Calculated properties

When Pu2Br2Cl3 [#12] is calculated with hybrid DFT (HSE06), the computed VBM–CBM gap is 0.7 eV.
We ran hybrid DFT (HSE06) on Ag4Hg3Sn2Se9 [#1] and found that its computed VBM–CBM gap is 1.0 eV.